## HfO₂ (amorphous, 6.7 surface OH per nm²), N atom (bonded to 2 C and Si, and to Hf of the surface) of intact adsorbed SiH3(NMe2), surface coverage 0.84 nm⁻²
PBEsol ΔSCF on r2SCAN+rVV10 geometries results
remark: not checked against measurements; one small patch, and a learned potential made the glass
core-level N 1s binding-energy shift (relative to N bonded to 2 C and Si in gaseous SiH3(NMe2)): -0.55 eV

## polar-oriented Al₀.₂₅Ga₀.₇₅N with Si₃N₄ overlayers, N atom (bonded to 2 Si at 1.70 to 1.73 Å and 1 Ga at 1.86 Å; 2.9 Å from the defect's centre; 1.1 Å into the amorphous Si3N4 from the interface at the metal face (0001) of Al0.25Ga0.75N) at an N dangling bond (backed by two Si and one Al) with Se in place of the N (charge 0; 1.4 Å into the amorphous Si3N4 from the interface at the metal face (0001) of Al0.25Ga0.75N) in a stack
PBEsol ΔSCF on HSE06 geometries results
remark: atoms' shifts narrowly missed their lab check; one small model of the interface; includes this model's interface dipole
N 1s core-level shift relative to the mean binding energy inside defect-free Al₀.₂₅Ga₀.₇₅N: -0.60 eV
initial-state contribution to the N 1s core-level shift relative to the mean line position inside defect-free Al₀.₂₅Ga₀.₇₅N: -1.03 eV
final-state contribution to the N 1s binding-energy shift relative to the mean line inside defect-free Al₀.₂₅Ga₀.₇₅N: 0.43 eV